Computed values

YMn2B2 (No. 139) / PBEsol (remark: without LO-TO splitting) / highest optical phonon frequency at Γ 569 cm-1
LaIr2GeSi (No. 107) / PBEsol (remark: without LO-TO splitting) / highest optical phonon frequency at Γ 379 cm-1
Mn2Fe5 (No. 2) / PBEsol (remark: without LO-TO splitting) / highest optical phonon frequency at Γ 338 cm-1
Ag3PTe4 (No. 31) / PBEsol (remark: without LO-TO splitting) / highest optical phonon frequency at Γ 323 cm-1